Relaxed structures from a DFT study of the etch step (*N)2Si(OH)2 + H2O(g) → (*N)Si(OH)3 + *NH (H2O breaking the Si-N back bond; once the site has reacted with 1 H2O) on β-Si3N4(10-10) with 4.5 NH2 and 4.5 NH per nm²

They can include metastable forms, forms that only their symmetry keeps from distorting, and reference structures, such as a clean host or a free molecule. Many lattices were held, and may come from another functional. Learned potentials proposed many of the starting structures, and made any amorphous part.

A slab (31 H, 53 N, 2 O and 36 Si atoms), relaxed in r2SCAN+rVV10 with the first 48 atoms held:
122
Lattice="11.5584 0 0 -1.5723 11.451 0 0 0 22.5" pbc="T T F"
H 10.96 0.42 6
H 8.77 2.33 6
H 6.58 4.23 6
H 4.39 6.14 6
H 2.2 8.05 6
H 0.01 9.96 6
H 4.84 0.96 7.16
H 2.65 2.87 7.16
H 0.46 4.78 7.16
H 9.83 6.69 7.16
H 7.64 8.6 7.16
H 5.45 10.5 7.16
Si 10.87 0.32 7.48
Si 8.68 2.23 7.48
Si 6.49 4.13 7.48
Si 4.31 6.04 7.48
Si 2.12 7.95 7.48
Si -0.07 9.86 7.48
N 5.23 0.48 7.96
N 9.25 0.66 7.98
N 3.04 2.39 7.96
N 7.06 2.57 7.98
N 0.86 4.29 7.96
N 4.87 4.48 7.98
N 10.23 6.2 7.96
N 2.68 6.39 7.98
N 8.04 8.11 7.96
N 0.49 8.3 7.98
N 5.85 10.02 7.96
N 9.86 10.21 7.98
N 0.35 1.51 8.18
N 9.72 3.42 8.18
N 7.54 5.33 8.18
N 5.35 7.24 8.18
N 3.16 9.15 8.18
N 0.97 11.05 8.18
Si 2 1.19 8.63
Si -0.19 3.1 8.63
Si 9.18 5 8.63
Si 6.99 6.91 8.63
Si 4.8 8.82 8.63
Si 2.61 10.73 8.63
Si 6.14 1.52 9
Si 3.95 3.42 9
Si 1.76 5.33 9
Si -0.43 7.24 9
Si 8.94 9.15 9
Si 6.75 11.06 9
N 7.261 0.615 9.937
N 5.071 2.515 9.94
N 2.877 4.414 9.945
N 0.684 6.309 9.932
N 10.036 8.226 9.935
N 7.866 10.144 9.943
N 2.105 1.245 10.367
N -0.072 3.164 10.369
N 9.295 5.077 10.369
N 7.1 6.989 10.37
N 4.917 8.902 10.371
N 2.747 10.83 10.37
Si 3.267 0.391 11.329
Si 1.061 2.259 11.33
Si 10.426 4.166 11.324
Si 8.228 6.074 11.324
Si 6.044 7.99 11.331
Si 3.886 9.927 11.321
Si 7.413 0.775 11.654
Si 5.224 2.688 11.656
Si 3.019 4.578 11.665
Si 0.813 6.447 11.656
Si 10.159 8.356 11.657
H 0.846 8.729 11.749
Si 8.027 10.3 11.658
N 9.048 0.428 12.114
N 6.861 2.351 12.109
N 4.657 4.257 12.135
N 2.462 6.167 12.115
N 0.218 7.996 12.074
N 9.671 9.962 12.117
N 4.203 1.475 12.261
N 1.972 3.363 12.29
N -0.232 5.256 12.307
N 9.117 7.168 12.313
N 6.972 9.089 12.302
N 4.846 10.984 12.321
N 0.206 1.224 12.44
N 9.561 3.143 12.428
N 7.352 5.061 12.423
N 5.146 6.989 12.429
N 3.029 8.969 12.5
N 0.894 10.861 12.537
Si 10.119 1.553 12.88
Si 7.92 3.479 12.878
Si 5.713 5.406 12.886
Si 3.491 7.34 12.882
H 5.448 10.371 12.877
Si -0.791 11.077 12.879
H 7.331 8.642 13.139
H 2.2 3.023 13.216
H 0.085 4.84 13.173
H 9.456 6.753 13.172
H 4.182 1.31 13.26
Si 2.009 9.929 13.566
H 3.766 11.182 13.84
O 2.98 10.96 14.389
N 10.024 1.227 14.572
N 7.827 3.178 14.574
N 5.624 5.134 14.589
N 3.352 7.05 14.581
N -0.906 10.721 14.58
O 1.216 9.045 14.666
H 0.283 9.358 14.759
H 2.404 7.195 14.919
H 9.695 10.791 14.914
H 9.108 1.452 14.954
H 6.908 3.389 14.956
H 4.717 5.409 14.963
H 10.728 1.686 15.139
H 8.522 3.663 15.131
H 6.34 5.615 15.123
H 3.951 7.642 15.149
H -0.344 11.329 15.171

A slab (33 H, 53 N, 3 O and 36 Si atoms), relaxed in r2SCAN+rVV10 with the first 48 atoms held:
125
Lattice="11.5584 0 0 -1.5723 11.451 0 0 0 25" pbc="T T F"
H 10.96 0.42 6
H 8.77 2.33 6
H 6.58 4.23 6
H 4.39 6.14 6
H 2.2 8.05 6
H 0.01 9.96 6
H 4.84 0.96 7.16
H 2.65 2.87 7.16
H 0.46 4.78 7.16
H 9.83 6.69 7.16
H 7.64 8.6 7.16
H 5.45 10.5 7.16
Si 10.87 0.32 7.48
Si 8.68 2.23 7.48
Si 6.49 4.13 7.48
Si 4.31 6.04 7.48
Si 2.12 7.95 7.48
Si -0.07 9.86 7.48
N 5.23 0.48 7.96
N 9.25 0.66 7.98
N 3.04 2.39 7.96
N 7.06 2.57 7.98
N 0.86 4.29 7.96
N 4.87 4.48 7.98
N 10.23 6.2 7.96
N 2.68 6.39 7.98
N 8.04 8.11 7.96
N 0.49 8.3 7.98
N 5.85 10.02 7.96
N 9.86 10.21 7.98
N 0.35 1.51 8.18
N 9.72 3.42 8.18
N 7.54 5.33 8.18
N 5.35 7.24 8.18
N 3.16 9.15 8.18
N 0.97 11.05 8.18
Si 2 1.19 8.63
Si -0.19 3.1 8.63
Si 9.18 5 8.63
Si 6.99 6.91 8.63
Si 4.8 8.82 8.63
Si 2.61 10.73 8.63
Si 6.14 1.52 9
Si 3.95 3.42 9
Si 1.76 5.33 9
Si -0.43 7.24 9
Si 8.94 9.15 9
Si 6.75 11.06 9
N 7.262 0.611 9.931
N 5.078 2.516 9.936
N 2.882 4.41 9.938
N 0.684 6.301 9.929
N 10.042 8.223 9.936
N 7.867 10.137 9.946
N 2.109 1.285 10.373
N -0.088 3.189 10.37
N 9.272 5.094 10.371
N 7.069 6.998 10.373
N 4.878 8.887 10.369
N 2.744 10.851 10.375
Si 3.272 0.415 11.327
Si 1.052 2.286 11.331
Si 10.412 4.185 11.327
Si 8.213 6.092 11.325
Si 6.03 8.009 11.34
Si 3.887 9.939 11.329
Si 7.422 0.785 11.642
Si 0.811 6.451 11.646
Si 5.234 2.698 11.652
Si 3.025 4.597 11.651
Si 10.165 8.368 11.66
H 0.864 8.727 11.73
Si 8.018 10.305 11.664
N 9.052 0.441 12.119
N 6.871 2.37 12.088
N 4.664 4.275 12.109
N 2.47 6.186 12.081
N 0.229 8.003 12.064
N 9.672 9.972 12.124
N 4.174 1.515 12.327
N 1.995 3.368 12.301
N -0.201 5.24 12.307
N 9.152 7.152 12.305
N 6.98 9.089 12.286
N 4.814 11.037 12.251
N 0.193 1.252 12.435
N 9.546 3.17 12.436
N 7.338 5.094 12.445
N 5.138 7.024 12.478
N 3.04 9.001 12.547
N 0.877 10.878 12.512
Si 10.108 1.577 12.885
H 3.499 1.991 12.927
Si 7.906 3.501 12.884
Si 5.698 5.422 12.896
Si 3.47 7.347 12.894
Si -0.802 11.103 12.876
H 1.512 3.644 13.148
H -0.641 5.486 13.184
H 8.749 7.341 13.212
H 4.985 10.759 13.212
H 6.731 9.181 13.265
Si 1.97 9.963 13.56
H 4.647 0.375 13.846
O 2.851 11.06 14.421
H 5.004 8.934 14.496
N 10.026 1.243 14.573
N 7.803 3.178 14.574
N 5.581 5.106 14.589
N 3.269 6.991 14.577
N -0.88 10.766 14.585
O 1.216 9.035 14.653
H 0.306 9.393 14.808
H 4.649 5.295 14.948
H 2.316 7.174 14.883
H 9.725 10.83 14.933
H 9.099 1.385 14.964
H 6.888 3.402 14.957
O 5.288 9.678 15.04
H 10.7 1.732 15.15
H 8.511 3.626 15.145
H 4.476 10.218 15.099
H -0.322 11.403 15.149
H 6.249 5.609 15.164
H 3.877 7.46 15.24

A slab (33 H, 53 N, 3 O and 36 Si atoms), relaxed in r2SCAN+rVV10 with the first 48 atoms held:
125
Lattice="11.5584 0 0 -1.5723 11.451 0 0 0 25" pbc="T T F"
H 10.96 0.42 6
H 8.77 2.33 6
H 6.58 4.23 6
H 4.39 6.14 6
H 2.2 8.05 6
H 0.01 9.96 6
H 4.84 0.96 7.16
H 2.65 2.87 7.16
H 0.46 4.78 7.16
H 9.83 6.69 7.16
H 7.64 8.6 7.16
H 5.45 10.5 7.16
Si 10.87 0.32 7.48
Si 8.68 2.23 7.48
Si 6.49 4.13 7.48
Si 4.31 6.04 7.48
Si 2.12 7.95 7.48
Si -0.07 9.86 7.48
N 5.23 0.48 7.96
N 9.25 0.66 7.98
N 3.04 2.39 7.96
N 7.06 2.57 7.98
N 0.86 4.29 7.96
N 4.87 4.48 7.98
N 10.23 6.2 7.96
N 2.68 6.39 7.98
N 8.04 8.11 7.96
N 0.49 8.3 7.98
N 5.85 10.02 7.96
N 9.86 10.21 7.98
N 0.35 1.51 8.18
N 9.72 3.42 8.18
N 7.54 5.33 8.18
N 5.35 7.24 8.18
N 3.16 9.15 8.18
N 0.97 11.05 8.18
Si 2 1.19 8.63
Si -0.19 3.1 8.63
Si 9.18 5 8.63
Si 6.99 6.91 8.63
Si 4.8 8.82 8.63
Si 2.61 10.73 8.63
Si 6.14 1.52 9
Si 3.95 3.42 9
Si 1.76 5.33 9
Si -0.43 7.24 9
Si 8.94 9.15 9
Si 6.75 11.06 9
N 7.257 0.607 9.933
N 5.088 2.524 9.922
N 2.879 4.403 9.939
N 0.694 6.316 9.943
N 10.051 8.218 9.938
N 7.857 10.134 9.938
N 2.082 1.26 10.389
N -0.089 3.191 10.373
N 9.276 5.101 10.365
N 7.081 7.007 10.364
N 4.892 8.902 10.355
N 2.688 10.837 10.398
Si 1.025 2.266 11.343
Si 10.407 4.189 11.321
Si 8.22 6.105 11.316
Si 6.028 8.006 11.328
Si 3.88 9.94 11.313
Si 3.241 0.411 11.386
Si 7.418 0.782 11.644
Si 5.251 2.707 11.627
Si 8.01 10.308 11.647
Si 3.023 4.565 11.654
Si 0.825 6.466 11.668
Si 10.195 8.378 11.658
N 9.681 9.988 12.033
N 9.041 0.439 12.131
N 6.875 2.369 12.083
N 4.668 4.262 12.102
N 2.473 6.139 12.113
H 0.929 8.751 12.15
N 0.236 8.001 12.17
N 4.799 11.044 12.241
N 4.176 1.556 12.298
N 1.983 3.341 12.337
N -0.194 5.233 12.308
N 9.164 7.163 12.286
N 6.976 9.09 12.279
N 9.524 3.191 12.427
N 7.345 5.099 12.429
N 5.159 6.983 12.435
N 0.126 1.281 12.459
N 3.137 8.908 12.463
N 0.812 11.109 12.734
H 3.497 2.093 12.843
Si 10.061 1.607 12.912
Si 7.895 3.515 12.873
Si 5.709 5.411 12.882
Si 3.511 7.3 12.874
Si -0.917 11.129 12.898
H 1.368 3.77 13.025
H -0.66 5.496 13.167
H 8.85 7.266 13.242
H 4.846 10.816 13.225
H 6.74 9.126 13.262
H 2.8 9.392 13.29
H 4.941 0.565 13.727
Si 1.505 11.205 14.368
O 3.119 11.353 14.407
N -1.26 10.627 14.529
N 9.952 1.348 14.606
H 2.229 1.82 14.598
N 7.758 3.212 14.567
N 5.578 5.138 14.582
N 3.26 7.068 14.568
H 9.337 10.322 14.617
H 2.287 6.934 14.819
H 6.819 3.386 14.918
H 4.675 5.444 14.942
H 9.062 1.644 14.997
O 2.347 1.025 15.13
H 8.411 3.731 15.145
H 6.297 5.596 15.132
H 0.317 9.599 15.134
H 10.708 1.724 15.164
H 3.633 7.784 15.182
O 1.263 9.83 15.199
H -1.097 11.308 15.261

A slab (33 H, 53 N, 3 O and 36 Si atoms), relaxed in r2SCAN+rVV10 with the first 48 atoms held:
125
Lattice="11.5584 0 0 -1.5723 11.451 0 0 0 25" pbc="T T F"
H 10.96 0.42 6
H 8.77 2.33 6
H 6.58 4.23 6
H 4.39 6.14 6
H 2.2 8.05 6
H 0.01 9.96 6
H 4.84 0.96 7.16
H 2.65 2.87 7.16
H 0.46 4.78 7.16
H 9.83 6.69 7.16
H 7.64 8.6 7.16
H 5.45 10.5 7.16
Si 10.87 0.32 7.48
Si 8.68 2.23 7.48
Si 6.49 4.13 7.48
Si 4.31 6.04 7.48
Si 2.12 7.95 7.48
Si -0.07 9.86 7.48
N 5.23 0.48 7.96
N 9.25 0.66 7.98
N 3.04 2.39 7.96
N 7.06 2.57 7.98
N 0.86 4.29 7.96
N 4.87 4.48 7.98
N 10.23 6.2 7.96
N 2.68 6.39 7.98
N 8.04 8.11 7.96
N 0.49 8.3 7.98
N 5.85 10.02 7.96
N 9.86 10.21 7.98
N 0.35 1.51 8.18
N 9.72 3.42 8.18
N 7.54 5.33 8.18
N 5.35 7.24 8.18
N 3.16 9.15 8.18
N 0.97 11.05 8.18
Si 2 1.19 8.63
Si -0.19 3.1 8.63
Si 9.18 5 8.63
Si 6.99 6.91 8.63
Si 4.8 8.82 8.63
Si 2.61 10.73 8.63
Si 6.14 1.52 9
Si 3.95 3.42 9
Si 1.76 5.33 9
Si -0.43 7.24 9
Si 8.94 9.15 9
Si 6.75 11.06 9
N 7.259 0.611 9.936
N 5.077 2.518 9.934
N 2.875 4.41 9.948
N 0.684 6.31 9.933
N 10.036 8.226 9.936
N 7.866 10.143 9.944
N 2.095 1.241 10.363
N -0.075 3.166 10.368
N 9.294 5.078 10.37
N 7.098 6.989 10.371
N 4.915 8.903 10.372
N 2.752 10.84 10.371
Si 3.264 0.396 11.324
Si 1.055 2.257 11.328
Si 10.423 4.164 11.324
Si 8.226 6.075 11.323
Si 6.042 7.99 11.332
Si 3.886 9.93 11.322
Si 5.221 2.689 11.649
Si 7.411 0.774 11.653
Si 3.012 4.567 11.672
Si 0.81 6.443 11.657
Si 10.157 8.355 11.66
H 0.839 8.724 11.726
Si 8.025 10.299 11.66
N 9.043 0.426 12.116
N 6.86 2.352 12.099
N 4.653 4.252 12.141
N 2.458 6.16 12.12
N 0.217 7.994 12.072
N 9.668 9.958 12.127
N 4.196 1.48 12.254
N 1.968 3.351 12.296
N -0.237 5.254 12.31
N 9.117 7.163 12.316
N 6.97 9.087 12.303
N 4.836 10.99 12.325
N 0.195 1.22 12.428
N 9.556 3.141 12.426
N 7.347 5.061 12.422
N 5.142 6.987 12.43
N 3.024 8.967 12.497
N 0.889 10.862 12.527
Si 10.115 1.552 12.881
Si 7.916 3.478 12.872
Si 5.709 5.404 12.886
Si 3.487 7.335 12.881
H 5.423 10.388 12.906
Si -0.796 11.083 12.883
H 7.329 8.645 13.141
H 3.896 1.584 13.217
H 2.146 3.027 13.242
H 0.099 4.823 13.163
H 9.486 6.721 13.151
Si 1.989 9.915 13.548
H 3.697 11.26 13.798
O 2.968 10.949 14.391
N 10.028 1.234 14.573
N 7.816 3.178 14.57
N 5.613 5.138 14.594
N 3.341 7.055 14.583
N -0.878 10.765 14.592
O 1.199 9.054 14.665
H 0.287 9.433 14.79
H 6.899 3.407 14.945
H 2.388 7.186 14.912
H 9.725 10.783 14.936
H 3.581 0.828 15.037
H 9.123 1.473 14.97
H 4.707 5.437 14.953
H 1.218 0.006 15.128
O 2.941 1.573 15.13
H 10.757 1.663 15.131
H 8.514 3.663 15.124
H 6.329 5.626 15.122
H 3.924 7.665 15.15
H 3.323 2.151 15.797

A slab (33 H, 53 N, 3 O and 36 Si atoms), relaxed in r2SCAN+rVV10 with the first 48 atoms held:
125
Lattice="11.5584 0 0 -1.5723 11.451 0 0 0 25" pbc="T T F"
H 10.96 0.42 6
H 8.77 2.33 6
H 6.58 4.23 6
H 4.39 6.14 6
H 2.2 8.05 6
H 0.01 9.96 6
H 4.84 0.96 7.16
H 2.65 2.87 7.16
H 0.46 4.78 7.16
H 9.83 6.69 7.16
H 7.64 8.6 7.16
H 5.45 10.5 7.16
Si 10.87 0.32 7.48
Si 8.68 2.23 7.48
Si 6.49 4.13 7.48
Si 4.31 6.04 7.48
Si 2.12 7.95 7.48
Si -0.07 9.86 7.48
N 5.23 0.48 7.96
N 9.25 0.66 7.98
N 3.04 2.39 7.96
N 7.06 2.57 7.98
N 0.86 4.29 7.96
N 4.87 4.48 7.98
N 10.23 6.2 7.96
N 2.68 6.39 7.98
N 8.04 8.11 7.96
N 0.49 8.3 7.98
N 5.85 10.02 7.96
N 9.86 10.21 7.98
N 0.35 1.51 8.18
N 9.72 3.42 8.18
N 7.54 5.33 8.18
N 5.35 7.24 8.18
N 3.16 9.15 8.18
N 0.97 11.05 8.18
Si 2 1.19 8.63
Si -0.19 3.1 8.63
Si 9.18 5 8.63
Si 6.99 6.91 8.63
Si 4.8 8.82 8.63
Si 2.61 10.73 8.63
Si 6.14 1.52 9
Si 3.95 3.42 9
Si 1.76 5.33 9
Si -0.43 7.24 9
Si 8.94 9.15 9
Si 6.75 11.06 9
N 7.261 0.609 9.936
N 5.072 2.511 9.942
N 2.881 4.413 9.946
N 0.69 6.308 9.938
N 10.05 8.225 9.94
N 7.865 10.134 9.953
N 2.099 1.278 10.369
N -0.092 3.188 10.365
N 9.276 5.099 10.366
N 7.079 7.002 10.364
N 4.881 8.89 10.358
N 2.74 10.854 10.367
Si 3.249 0.393 11.323
Si 1.032 2.267 11.326
Si 10.396 4.167 11.32
Si 8.205 6.082 11.317
Si 6.021 7.997 11.324
Si 3.876 9.93 11.311
Si 7.403 0.762 11.654
Si 5.205 2.668 11.667
Si 3.009 4.576 11.668
Si 0.8 6.412 11.659
Si 10.133 8.361 11.664
H 0.827 8.677 11.724
Si 8.004 10.287 11.681
N 9.026 0.416 12.147
N 6.842 2.339 12.107
N 4.64 4.241 12.135
N 2.447 6.159 12.136
N 0.199 7.966 12.108
N 9.659 9.957 12.136
N 4.149 1.478 12.339
N 1.971 3.348 12.296
N -0.229 5.216 12.316
N 9.13 7.138 12.323
N 6.96 9.064 12.297
N 4.793 11.012 12.259
N 0.158 1.232 12.405
N 9.512 3.149 12.4
N 7.317 5.07 12.406
N 5.118 6.986 12.409
N 3.006 8.976 12.486
N 0.846 10.833 12.477
Si 10.089 1.571 12.879
H 3.477 1.948 12.948
Si 7.883 3.487 12.864
Si 5.685 5.408 12.876
Si 3.483 7.346 12.886
Si -0.82 11.113 12.917
H -0.728 5.509 13.147
H 8.609 7.436 13.139
H 1.523 3.582 13.173
H 6.624 9.177 13.249
H 4.986 10.696 13.203
Si 1.928 9.912 13.503
H 0.557 8.35 13.941
H 4.566 0.285 13.976
O 1.106 8.926 14.517
O 2.778 10.923 14.483
N 10.019 1.315 14.581
N 7.798 3.203 14.568
N 5.61 5.138 14.58
N 3.408 7.08 14.591
N -0.867 11.024 14.622
H 6.877 3.432 14.937
H 9.13 1.611 14.977
H 4.701 5.41 14.953
H 2.492 7.219 15
H 9.781 11.15 15.045
H 10.78 1.727 15.109
H 8.484 3.724 15.106
H 6.314 5.651 15.103
H 4.062 7.668 15.103
O 5.231 9.772 15.077
H 4.347 10.199 15.054
H -0.333 10.293 15.072
H 5.758 10.316 15.671

A slab (33 H, 53 N, 3 O and 36 Si atoms), relaxed in r2SCAN+rVV10 with the first 48 atoms held:
125
Lattice="11.5584 0 0 -1.5723 11.451 0 0 0 25" pbc="T T F"
H 10.96 0.42 6
H 8.77 2.33 6
H 6.58 4.23 6
H 4.39 6.14 6
H 2.2 8.05 6
H 0.01 9.96 6
H 4.84 0.96 7.16
H 2.65 2.87 7.16
H 0.46 4.78 7.16
H 9.83 6.69 7.16
H 7.64 8.6 7.16
H 5.45 10.5 7.16
Si 10.87 0.32 7.48
Si 8.68 2.23 7.48
Si 6.49 4.13 7.48
Si 4.31 6.04 7.48
Si 2.12 7.95 7.48
Si -0.07 9.86 7.48
N 5.23 0.48 7.96
N 9.25 0.66 7.98
N 3.04 2.39 7.96
N 7.06 2.57 7.98
N 0.86 4.29 7.96
N 4.87 4.48 7.98
N 10.23 6.2 7.96
N 2.68 6.39 7.98
N 8.04 8.11 7.96
N 0.49 8.3 7.98
N 5.85 10.02 7.96
N 9.86 10.21 7.98
N 0.35 1.51 8.18
N 9.72 3.42 8.18
N 7.54 5.33 8.18
N 5.35 7.24 8.18
N 3.16 9.15 8.18
N 0.97 11.05 8.18
Si 2 1.19 8.63
Si -0.19 3.1 8.63
Si 9.18 5 8.63
Si 6.99 6.91 8.63
Si 4.8 8.82 8.63
Si 2.61 10.73 8.63
Si 6.14 1.52 9
Si 3.95 3.42 9
Si 1.76 5.33 9
Si -0.43 7.24 9
Si 8.94 9.15 9
Si 6.75 11.06 9
N 7.264 0.613 9.933
N 5.077 2.514 9.939
N 2.882 4.412 9.942
N 0.687 6.301 9.933
N 10.043 8.224 9.936
N 7.865 10.136 9.951
N 2.104 1.283 10.373
N -0.09 3.188 10.37
N 9.274 5.095 10.369
N 7.074 7 10.368
N 4.875 8.888 10.363
N 2.74 10.853 10.372
Si 3.263 0.407 11.325
Si 1.045 2.28 11.33
Si 10.407 4.18 11.325
Si 8.21 6.089 11.32
Si 6.019 7.998 11.33
Si 3.878 9.932 11.322
Si 7.413 0.773 11.647
Si 5.223 2.686 11.657
Si 3.019 4.591 11.66
Si 0.81 6.443 11.656
Si 10.158 8.359 11.661
H 0.856 8.711 11.709
Si 8 10.288 11.675
N 9.038 0.425 12.138
N 6.859 2.353 12.101
N 4.654 4.256 12.122
N 2.461 6.173 12.117
N 0.222 7.996 12.065
N 9.656 9.957 12.134
N 4.163 1.502 12.331
N 1.986 3.359 12.304
N -0.211 5.232 12.311
N 9.145 7.144 12.311
N 6.96 9.071 12.297
N 4.805 11.023 12.252
N 0.18 1.241 12.427
N 9.534 3.16 12.424
N 7.329 5.083 12.425
N 5.122 6.999 12.431
N 3.017 8.993 12.521
N 0.861 10.867 12.503
Si 10.1 1.571 12.881
H 3.484 1.986 12.922
Si 7.896 3.497 12.871
Si 5.69 5.418 12.883
Si 3.478 7.354 12.899
Si -0.815 11.093 12.87
H 1.489 3.65 13.138
H -0.672 5.498 13.172
H 8.687 7.385 13.18
H 4.992 10.716 13.201
H 6.631 9.178 13.252
Si 1.952 9.94 13.542
H 4.624 0.358 13.823
O 2.83 11.045 14.406
N 10.013 1.274 14.583
N 7.802 3.202 14.575
N 5.595 5.136 14.586
N 3.359 7.072 14.597
O 1.2 9.021 14.646
N -0.893 10.775 14.583
H 0.293 9.378 14.802
H 6.877 3.43 14.937
H 4.678 5.403 14.945
H 9.715 10.841 14.937
H 9.109 1.56 14.956
H 2.422 7.224 14.957
H 4.342 10.293 15.033
H 10.736 1.731 15.129
H 8.479 3.731 15.115
H 6.285 5.657 15.119
H 3.986 7.669 15.133
O 5.209 9.834 15.089
H -0.325 11.409 15.141
H 5.742 10.379 15.676

A slab (33 H, 53 N, 3 O and 36 Si atoms), relaxed in r2SCAN+rVV10 with the first 48 atoms held:
125
Lattice="11.5584 0 0 -1.5723 11.451 0 0 0 25" pbc="T T F"
H 10.96 0.42 6
H 8.77 2.33 6
H 6.58 4.23 6
H 4.39 6.14 6
H 2.2 8.05 6
H 0.01 9.96 6
H 4.84 0.96 7.16
H 2.65 2.87 7.16
H 0.46 4.78 7.16
H 9.83 6.69 7.16
H 7.64 8.6 7.16
H 5.45 10.5 7.16
Si 10.87 0.32 7.48
Si 8.68 2.23 7.48
Si 6.49 4.13 7.48
Si 4.31 6.04 7.48
Si 2.12 7.95 7.48
Si -0.07 9.86 7.48
N 5.23 0.48 7.96
N 9.25 0.66 7.98
N 3.04 2.39 7.96
N 7.06 2.57 7.98
N 0.86 4.29 7.96
N 4.87 4.48 7.98
N 10.23 6.2 7.96
N 2.68 6.39 7.98
N 8.04 8.11 7.96
N 0.49 8.3 7.98
N 5.85 10.02 7.96
N 9.86 10.21 7.98
N 0.35 1.51 8.18
N 9.72 3.42 8.18
N 7.54 5.33 8.18
N 5.35 7.24 8.18
N 3.16 9.15 8.18
N 0.97 11.05 8.18
Si 2 1.19 8.63
Si -0.19 3.1 8.63
Si 9.18 5 8.63
Si 6.99 6.91 8.63
Si 4.8 8.82 8.63
Si 2.61 10.73 8.63
Si 6.14 1.52 9
Si 3.95 3.42 9
Si 1.76 5.33 9
Si -0.43 7.24 9
Si 8.94 9.15 9
Si 6.75 11.06 9
N 7.256 0.61 9.933
N 5.078 2.517 9.929
N 2.871 4.4 9.948
N 0.689 6.319 9.945
N 10.05 8.228 9.939
N 7.86 10.143 9.936
N 2.07 1.219 10.379
N -0.086 3.165 10.364
N 9.297 5.089 10.364
N 7.11 7.001 10.364
N 4.931 8.915 10.356
N 2.709 10.835 10.397
Si 1.027 2.247 11.332
Si 10.421 4.174 11.317
Si 8.237 6.092 11.317
Si 6.045 7.991 11.323
Si 3.888 9.929 11.305
Si 3.238 0.4 11.382
Si 7.408 0.78 11.646
Si 5.235 2.69 11.637
Si 8.018 10.302 11.644
Si 3.01 4.544 11.67
Si 0.824 6.461 11.673
Si 10.192 8.372 11.662
N 9.034 0.428 12.114
N 6.869 2.359 12.085
N 4.656 4.238 12.138
N 2.468 6.129 12.126
N 9.675 9.979 12.062
N 0.23 7.998 12.17
H 0.916 8.753 12.167
N 4.218 1.488 12.268
N 1.968 3.328 12.287
N -0.231 5.257 12.294
N 9.13 7.184 12.306
N 6.965 9.093 12.301
N 4.829 10.997 12.312
N 0.133 1.262 12.449
N 9.539 3.167 12.419
N 7.357 5.07 12.41
N 5.174 6.949 12.404
N 3.147 8.88 12.436
N 0.825 11.065 12.726
Si 10.066 1.585 12.895
Si 7.908 3.495 12.864
Si 5.725 5.387 12.874
Si 3.531 7.279 12.857
H 5.429 10.387 12.873
Si -0.902 11.125 12.903
H 7.338 8.634 13.124
H 3.858 1.727 13.184
H 0.005 4.894 13.208
H 9.484 6.75 13.15
H 2.014 3.105 13.274
H 2.989 9.365 13.318
H 3.788 11.28 13.633
Si 1.599 11.024 14.31
O 3.208 11.008 14.4
N 9.936 1.317 14.591
N 7.776 3.209 14.562
N 5.606 5.145 14.583
N 3.331 7.09 14.567
N -1.217 10.701 14.562
H 9.353 10.522 14.701
H 6.843 3.419 14.912
H 4.696 5.44 14.935
H 2.364 7.196 14.861
O 2.634 0.981 15.022
H 9.033 1.607 14.959
H 10.669 1.737 15.15
H 8.442 3.729 15.125
H 6.313 5.642 15.115
H 3.873 7.741 15.127
H 0.222 9.591 15.11
O 1.196 9.685 15.148
H -0.966 11.415 15.238
H 3.12 1.205 15.823
